Au2 In4 Lu1 Y1 (space group Amm2, #38); HSE; calculated bandgap energy 0.00 eV
I6 In2 Sn1 (space group R3, #146); B3PW91; calculated bandgap energy 2.69 eV
CFN (space group I4mm); DFT-LDA (remark: doubtful: the pseudopotential, basis or grid may have caused an error); calculated bandgap energy 6.28 eV
Ge1 Sc1 Te4 (space group Cmc2_1, #36), at 6 GPa; r²SCAN+rVV10; calculated bandgap energy 0.00 eV